Calculated properties

Calculations on BeZn₃S₂Se₂ (space group Amm2) with r2SCAN meta-GGA yield a density of 4.495 g cm⁻³, an average nearest-neighbor distance of 2.277 Å, a length of lattice vector a of 3.827 Å, a cell parameter along the b axis of 7.621 Å, a unit cell dimension c of 10.82 Å and a mean distance d_avg of the 4 nearest atoms from the Be site of 2.237 Å. With r2SCAN meta-GGA, we obtain for CdSc3Ag2 (space group P4/mmm) a density of 6.232 g cm⁻³, an average nearest-neighbor distance of 2.966 Å, a length of lattice vector a of 3.427 Å, a unit cell dimension c of 10.50 Å and a mean distance d_avg of the 14 nearest atoms from the Cd site of 3.225 Å.